DFT results

| compound | symmetry | system | theory | remark | result | experimental value |
|---|---|---|---|---|---|---|
| B19 RhMo | Pmma | +2.4% uniaxial strain along [100] | v2-sregTM | - | density of states within about 0.2 eV of the Fermi level 0.794 states/eV per atom; mean Fermi velocity 5.171 10⁵ m/s | - |
| rhombohedral perovskite CuLaO3 | - | +0.5% biaxial strain in the (0001) plane | vdW-DF-cx | - | density of states within about 0.2 eV of the Fermi level 0.283 states/eV per atom; energy relative to the unstrained cell 0.526 meV/atom; mean in-plane stress, positive in tension 1.328 GPa | - |
| bcc indium | - | - | PBEsol | - | density of states within about 0.2 eV of the Fermi level 0.448 states/eV per atom; mean Fermi velocity 15.27 10⁵ m/s; elastic constant C11 43.15 GPa; elastic constant C12 44.97 GPa; elastic constant C44 11.60 GPa | - |
| ZrPdCuIn | F-43m | on the lattice of TiPdCuIn | LDA | - | density of states within about 0.2 eV of the Fermi level 0.341 states/eV per atom; mean Fermi velocity 4.736 10⁵ m/s | - |
| orthorhombic SrMg2Cu intermetallic | Cmcm | - | PBEsol | doubtful: the k-mesh, or the interpolation on it, may be too coarse | density of states within about 0.2 eV of the Fermi level 0.554 states/eV per atom | - |
| CrWN2 | Pmm2 | +0.8% biaxial strain in the (001) plane | r2SCAN+rVV10 | - | density of states within about 0.2 eV of the Fermi level 0.653 states/eV per atom; mean Fermi velocity 3.247 10⁵ m/s | - |
| B2 FeCo | Pm-3m | +0.8% uniaxial strain along [001] | mTASK | - | density of states within about 0.2 eV of the Fermi level 0.169 states/eV per atom; mean Fermi velocity 11.07 10⁵ m/s; spin polarisation near the Fermi level 29.46 %; largest spin moment on one atom 3.082 μB | unstrained FeCo (Pm-3m): ordered moment = 2.8 μB (for Fe, ordered alloy, approximate, neutron diffraction and magnetization) |
| tetragonal Pd5SnPb intermetallic | P4/mmm | -0.5% uniaxial strain along [001] | r2SCAN | - | density of states within about 0.2 eV of the Fermi level 0.248 states/eV per atom; energy relative to the unstrained cell 0.115 meV/atom; uniaxial stress, positive in tension -0.411 GPa | - |
| trigonal ZrI2 (zirconium diiodide) | P-3m1 | - | LDA | - | density of states within about 0.2 eV of the Fermi level 0.602 states/eV per atom; mean Fermi velocity 3.114 10⁵ m/s | - |
| monoclinic silver copper selenide AgCuSe6 | C2/m | -1% biaxial strain in the (100) plane | r2SCAN+rVV10 | - | density of states within about 0.2 eV of the Fermi level 0.341 states/eV per atom; energy relative to the unstrained cell 0.857 meV/atom; mean in-plane stress, positive in tension -0.515 GPa | - |
| orthorhombic AuCu4In intermetallic | Cmmm | on the lattice of AuAg4In | HSEsol | - | density of states within about 0.2 eV of the Fermi level 0.250 states/eV per atom | - |
| orthorhombic ruthenium palladium cobalt silicide RuPd4CoSi3 | Amm2 | - | PBEsol | - | density of states within about 0.2 eV of the Fermi level 0.716 states/eV per atom; shear modulus (Hill average) 41.15 GPa; Young's modulus (Hill average) 115.8 GPa; Poisson's ratio (Hill average) 0.407; longitudinal speed of sound in a polycrystal 5.311 km/s; transverse speed of sound in a polycrystal 2.103 km/s | - |
| tetragonal Sc4RuRh intermetallic | I422 | at 4 GPa | PBEsol | - | density of states within about 0.2 eV of the Fermi level 1.013 states/eV per atom; shear modulus (Hill average) 30.52 GPa; Young's modulus (Hill average) 84.21 GPa; elastic constant C11 172.7 GPa; elastic constant C12 106.6 GPa; elastic constant C13 71.80 GPa | - |
| cubic NbRuCoGa intermetallic | F-43m | on the lattice of NbRuCoAl | LDA | - | density of states within about 0.2 eV of the Fermi level 0.837 states/eV per atom; mean Fermi velocity 2.255 10⁵ m/s; spin polarisation near the Fermi level 28.35 %; largest spin moment on one atom 0.561 μB | - |
| Mo3W5 | Im-3m | - | HSE03+SOC | - | density of states within about 0.2 eV of the Fermi level 0.387 states/eV per atom | - |
| CrCo4Ga3 | P4/mmm | - | PBEsol | - | density of states within about 0.2 eV of the Fermi level 0.660 states/eV per atom; spin polarisation near the Fermi level 62.04 %; shear modulus (Hill average) 75.70 GPa; Young's modulus (Hill average) 202.6 GPa; elastic constant C11 269.2 GPa; elastic constant C12 164.9 GPa | - |
| orthorhombic W2Co3PtNi2 intermetallic | Pmm2 | - | r2SCAN+rVV10 | - | density of states within about 0.2 eV of the Fermi level 0.721 states/eV per atom | - |
| tetragonal copper gallium antimonide CuGaSb | I4mm | - | LDA | - | density of states within about 0.2 eV of the Fermi level 0.387 states/eV per atom; mean Fermi velocity 9.221 10⁵ m/s | - |
| MnFeCo2Pt4 | Pmm2 | - | r2SCAN | - | density of states within about 0.2 eV of the Fermi level 0.547 states/eV per atom; spin polarisation near the Fermi level -38.97 %; largest spin moment on one atom 3.887 μB | - |
| tetragonal Ni3Fe intermetallic | I4/mmm | - | r2SCAN | - | density of states within about 0.2 eV of the Fermi level 0.856 states/eV per atom; mean Fermi velocity 2.802 10⁵ m/s; spin polarisation near the Fermi level -68.00 %; shear modulus (Hill average) 97.60 GPa; Young's modulus (Hill average) 253.3 GPa; elastic constant C11 284.9 GPa | - |
| monoclinic Ag5Tl3 intermetallic | C2/m | on the lattice of Ag5Al3 | r2SCAN | - | density of states within about 0.2 eV of the Fermi level 0.243 states/eV per atom | - |
| hexagonal titanium sulfide Ti2S | P63/mmc | on the lattice of Hf2S | r2SCAN | - | density of states within about 0.2 eV of the Fermi level 0.920 states/eV per atom | - |
| monoclinic ordered In0.5Al0.5P0.5Sb0.5 | P21/m | +2% biaxial strain in the (001) plane, other dimensions held | r2SCAN | - | density of states within about 0.2 eV of the Fermi level 0.295 states/eV per atom; energy relative to the unstrained cell 7.172 meV/atom; mean in-plane stress, positive in tension 2.374 GPa | - |
| Y3Cu4Al2 | C2/m | - | LDA | - | density of states within about 0.2 eV of the Fermi level 0.688 states/eV per atom | - |